Simulation summary

| formula | symmetry | method | volume per atom [A^3/atom] |
|---|---|---|---|
| Fe14ZnAl | P4/mmm | r²SCAN | 12 |
| tetragonal Al2 Am1 O6 Pu1 | No. 121 | r2SCAN+U | 11 |